Simulation summary

## a single Bi adatom on Au(100)
RPBE results
remark: the same calculation in r2SCAN+rVV10 missed its lab check on barriers
Ed (hopping, easiest direction): 0.756 eV

## a single Pt adatom on Ir(110)
RPBE results
remark: the same calculation in r2SCAN+rVV10 missed its lab check on barriers
Ed (hopping, easiest direction): 0.764 eV
surface migration energy by the hopping mechanism, second easiest direction: 1.139 eV
surface exchange barrier: 1.147 eV

## single tungsten adatom on Cu(111) whose surface layer is a quarter Si
DFT (PBEsol) results
remark: not checked against measurements; functionals disagree on its spin; the added element's arrangement is assumed
Ed (hopping, easiest direction): 1.137 eV
surface exchange barrier: 0.703 eV